Compound	Symmetry	Case	Theory	Remark	Defect formation energy [eV]
CaAuAl	P31m	neutral vacancy on the calcium sublattice (VCa), 27-atom cell, μ_i = μ_i(pure element)	PET-OMat-S (machine-learned potential)	-	2.31
Pd3AgSe6	R3	neutral selenium-on-palladium antisite defect (SePd) (site 2 of 3), 40-atom cell, μ_i = μ_i(pure element)	HSE06	doubtful: it includes the strain energy of another functional's geometry	2.06
CdIn4Sb4Se	Cm	neutral antimony-on-indium antisite defect (SbIn) (site 4 of 4), 30-atom cell, μ_i = μ_i(pure element)	BEEF-vdW	doubtful: it includes the strain energy of another functional's geometry	1.54
Sr2ZnAsBi	Cmc21	neutral Sr vacancy (10-fold site), 30-atom cell, from the pure elements	PET-OMAD-S (machine-learned potential)	-	3.43
NbW2S3Se3	P3m1	neutral vacancy on the tungsten sublattice (VW) (site 2 of 2), 36-atom cell, μ_i = μ_i(pure element)	MS-B86bl	doubtful: it includes the strain energy of another functional's geometry	5.17
Hf3Ta4C7	P1	neutral C vacancy (site 1 of 7), 42-atom cell, from the pure elements	HSE06	doubtful: it includes the strain energy of another functional's geometry	0.67
Sc4RuIr3	I4/mmm	neutral Ru vacancy, 32-atom cell, from the pure elements	r2SCAN+D3(BJ)-ATM+SOC	doubtful: it includes the strain energy of another functional's geometry	1.48
TiMo3S4Se4	P3m1	neutral vacancy on the sulfur sublattice (VS) (site 1 of 4), 36-atom cell, μ_i = μ_i(pure element)	r2SCAN+D3(BJ)	-	3.59
Ge6SSe3Te2	P1	neutral sulfur interstitial (S_i), 36-atom cell, μ_i = μ_i(pure element)	r2SCAN	doubtful: it includes the strain energy of another functional's geometry	1.79
MgCd5ZnTe7	R3m	neutral Te vacancy (site 6 of 7), 42-atom cell, from the pure elements	r2SCAN	-	2.85
Ta2Mo3S10	-	neutral sulfur-on-molybdenum antisite defect (SMo) (site 3 of 3) in a sheet, 30-atom cell, μ_i = μ_i(pure element)	optB88-vdW	doubtful: it includes the strain energy of another functional's geometry	4.97
In8Te3Se3S2	Pm	neutral sulfur-on-selenium antisite defect (SSe) (site 3 of 3), 32-atom cell, μ_i = μ_i(pure element)	HSE06+D3(BJ)	doubtful: it includes the strain energy of another functional's geometry	-0.15
AuGeP2	I-42d	neutral germanium-on-phosphorus antisite defect (GeP), 32-atom cell, μ_i = μ_i(pure element)	WC	doubtful: it includes the strain energy of another functional's geometry	0.20
YIr4Ge6	I-42m	neutral vacancy on the germanium sublattice (VGe) (site 1 of 2), 33-atom cell, μ_i = μ_i(pure element)	BEEF-vdW	doubtful: it includes the strain energy of another functional's geometry	0.25
HfFe4Pd	F-43m	neutral vacancy on the iron sublattice (VFe), 24-atom cell, μ_i = μ_i(pure element)	PET-OMat-S (machine-learned potential)	-	1.77
Cs2NaBiCl6 (cesium sodium bismuth chloride)	Fm-3m	neutral vacancy on the chlorine sublattice (VCl), 30-atom cell, μ_i = μ_i(pure element)	SevenNet-l3i5 (machine-learned potential)	-	1.98
MoVPt2Se8	P2	neutral vacancy on the platinum sublattice (v_Pt) (site 1 of 2), 24-atom cell, μ_i = μ_i(pure element)	BEEF-vdW	doubtful: it includes the strain energy of another functional's geometry	1.57
Sc4RuCo	I422	neutral vacancy on the cobalt sublattice (VCo), 24-atom cell, μ_i = μ_i(pure element)	r2SCAN+rVV10	-	1.17
GaAl2N3	C2/m	neutral gallium-on-aluminum antisite defect (GaAl) (site 1 of 2), 48-atom cell, μ_i = μ_i(pure element)	PBEsol	doubtful: the cell isn't fully relaxed	2.51
SrPd3CuB	P6/mmm	neutral vacancy on the boron sublattice (VB), 36-atom cell, μ_i = μ_i(pure element)	r2SCAN	-	0.67
TiPt2Al	P4/mmm	neutral Ti vacancy, under -1% of biaxial strain in the (001) plane, 48-atom cell, from the pure elements	HSE06	doubtful: it includes the strain energy of another functional's geometry	1.56
CdHg2ZnTe4	P-42m	neutral vacancy on the cadmium sublattice (VCd), 32-atom cell, μ_i = μ_i(pure element)	PBEsol	doubtful	1.79
AuRhO2	P63/mmc	neutral gold interstitial (Au_i), 32-atom cell, μ_i = μ_i(pure element)	LDA	doubtful: it includes the strain energy of another functional's geometry	5.29
Ca2Ir3PdGe4	P-4m2	neutral vacancy on the iridium sublattice (VIr) (4-fold site), 30-atom cell, μ_i = μ_i(pure element)	SevenNet-l3i5 (machine-learned potential)	-	0.86